Calculated properties

TiBr4 adsorbed on the silicon-terminated (021) face of the C49 polymorph of TiSi2 (a axis shortest, b axis longest) / rev-vdW-DF2 (remark: some starts fell apart, so it may be short-lived) / largest Ti-Br bond length inside the adsorbate 2.36 Å